r2SCAN molecular dynamics gives one impact of a neutral 25 eV Ar atom on initially bare Cu(111), after adding 9.1 Cl per nm² (incident along the normal, aimed at a point 0.1 Å from the middle of the widest gap between the top atoms, on a line that passes 0.09 Å from Cu 0.5 Å below the top and 1.39 Å from Cu 2.5 Å below the top, slab at 0 K) (remark: not checked against measurements; one trajectory, not a mean) a final number of broken substrate bonds of 0.00.
r2SCAN molecular dynamics gives one impact of a neutral 14.3 eV Xe atom on Pt(111) without adsorbates (45° off normal, 0 K slab, initial line of flight 1.34 and 1.03 Å from two outermost-layer Pt atoms) (remark: not checked against measurements; one trajectory, not a mean) a final number of broken substrate bonds of 0.00.
r2SCAN molecular dynamics gives one impact of a neutral 25 eV H atom on Mo(110) without adsorbates (impact along the surface normal, target point offset 0.1 Å from the highest Mo, lateral distances 0.10 Å to top Mo and 1.47 Å to subsurface Mo (2.1 Å deep), substrate temperature 0 K) (remark: not checked against measurements; one trajectory, not a mean; leaves out the loss to the electrons, which may be larger) a final number of broken substrate bonds of 0.00.
RPBE molecular dynamics predicts that one impact of a neutral 48 eV Ar atom on graphite cut parallel to the (0001) plane (incident along the normal, on a line that passes 0.70 Å from C at the top and 0.72 Å from C at the top, slab at 0 K) (remark: not checked against measurements; the slab relaxed to another structure in this functional; one trajectory, not a mean) has a final number of broken substrate bonds of 0.00.